Computed values

Crystal  Space group  Functional  Remark  Magnetization M [μB per atom]
CaFeTeO<sub>6</sub>  C2, No. 5  r2SCAN+rVV10  -  0.00
Cd<sub>3</sub>ZnS<sub>4</sub>  P-43m, No. 215  r2SCAN+rVV10  -  0.00
ScPdSn  P-62c, No. 190  r2SCAN meta-GGA  -  0.00
IrAg<sub>8</sub>Ge<sub>8</sub>Si<sub>7</sub>P<sub>24</sub>  Cm, No. 8  r2SCAN meta-GGA  -  0.00
MnFeCo<sub>2</sub>  P4/mmm, No. 123  r2SCAN meta-GGA  -  2.31
Ba<sub>3</sub>Si<sub>2</sub>B<sub>6</sub>O<sub>16</sub>  P-1, No. 2  r2SCAN+rVV10  -  0.00
Sc<sub>4</sub>ZrO  C2/c, No. 15  r2SCAN meta-GGA  -  0.00
ZrBi  Cmcm, No. 63  r2SCAN meta-GGA  -  0.00
palladium diphosphide  C2/c, No. 15  r2SCAN meta-GGA  -  0.00
Y4AlSe2  Cmcm  r2SCAN meta-GGA  -  0.00
Mg8Al15RuO32  R-3m  r2SCAN meta-GGA  the magnetic order is undecided  0.02
(C<sub>6</sub>H<sub>13</sub>N<sub>2</sub>)(H<sub>2</sub>AsO<sub>4</sub>)·H<sub>2</sub>O  P-1, No. 2  r2SCAN+rVV10  -  0.00
Ba2MnRuO6  C2/m  r2SCAN meta-GGA  -  0.00
AgCdInS<sub>3</sub>  Cm, No. 8  HSE06+D3  -  0.00
AgZnAl  P3m1, No. 156  r2SCAN meta-GGA  -  0.00
scheelite-type CaZnF<sub>4</sub>  -  HSE06 hybrid DFT  -  0.00